Computed values

crystal; space group; case; method; remark; D(E) averaged from about 0.4 eV below to about 0.4 eV above E_F [states/eV per atom]
W3TaS3Se5; P3m1, no. 156; neutral V_W defect (next to 3 S and 3 Se), calculated in a cell of 36 atoms; r2SCAN+D3(BJ); -; 0.361
SnIn4Ag3; P3m1, no. 156; -; DFT (LDA); doubtful; 0.373
Zn6Au4Sr; P-6m2, no. 187; neutral Zn_Au defect (8-fold site), calculated in a cell of 33 atoms; DFT-HSE06; -; 0.326
NbW4Mo; P3m1; neutral Mo vacancy, 36-atom cell; DFT-PBEsol; -; 0.526
Sr4In2N; I41/amd; -; r2SCAN+D3(BJ)-ATM; -; 0.422
BiSnBa2O6; Fm-3m, no. 225; neutral Sn_Bi defect, calculated in a cell of 40 atoms; LAK; -; 0.090
NiCoLa2N; P4/mmm, no. 123; -; AM05; -; 0.663
In8La3Ca; R3m, no. 160; -; DFT-PBEsol; -; 0.610
Zr5Sb3P; P63/mcm, no. 193; neutral V_P defect, calculated in a cell of 36 atoms; mBEEF; -; 0.539
Ag3Zn3In; P63/m; neutral Ag vacancy, 28-atom cell; r2SCAN+D3(BJ)+SOC; -; 0.257
Sn2NiCu2Ag3; P-4m2, no. 115; Au_Ni defect, 1/4 substitution; DFT (LDA); -; 0.338
Ag2GaSnSe4; I-4; neutral Ag vacancy (site 2 of 2), 40-atom cell; DFT-HSE06; -; 0.154